Simulation summary

freestanding HfO$_2$ membrane with (010) faces and 8 cation layers, derived from the centrosymmetric Pbcn polymorph, indexed on a 4.9 × 5.7 × 5.2 Å cell, bare by r2SCAN+rVV10 (remark: the same calculation in HSE06 missed its lab check; the k-mesh can miss a band edge) => ionization energy from the bulk VBM averaged over both surfaces 7.81 eV
freestanding ZrO$_2$ membrane with (011) faces and 12 cation layers, derived from the polar oIII polymorph (Pca2_1), polar axis c, with 1 × (F⁻ added on the positive face and O replaced by F on the negative face) per 38 Å² cell by one-shot HSE06 on r2SCAN+rVV10 orbitals and geometries (remark: this method missed its lab check; the k-mesh can miss a band edge) => bulk-based ionization potential (IP) of the positive polar face 9.29 eV, ionisation energy I from bulk E$_v$ at the surface with negative bound charge 7.21 eV
a free-standing (001) film of 6 cation layers cut from polar orthorhombic (Pca21) Hf0.5Zr0.5O2, polar axis c, Hf and Zr in alternate planes, 1×2 cell, with 2 × (OH⁻ added on the positive face and H⁺ added on the negative face) per 53 Å² cell by HSE06 on r2SCAN+rVV10 geometries (remark: this method missed its lab check; sensitive to the arrangement of H; the k-mesh can miss a band edge) => bulk-based ionization potential (IP) of the positive polar face 7.53 eV, ionisation energy I from bulk E$_v$ at the surface with negative bound charge 6.47 eV